Simulation summary

crystal  symmetry  system  method  result
LiGdTe2  No. 156  -  DFT (r2SCAN)  mean atomic volume 32.3 A^3/atom
MnFe2Ga3  No. 123  -  DFT (r2SCAN)  calculated density 7.70 g/cc; cohesive energy per atom 3.59 eV per atom; total DOS at the Fermi energy 0.336 per eV per atom
BaV3O8  No. 11  gap: HSE06, wavelength: 365, thickness: 500  an independent-particle absorption spectrum (r²SCAN+U, shifted to HSE06's gap)  calculated blueshift of the optical absorption onset from the electronic band gap 0.02 eV; refractive index at a wavelength of 365 nm 2.46; birefringence at a wavelength of 365 nm 0.063
RbSeO2F  No. 62  -  PBE0  net magnetic moment μ 0.00 μB per atom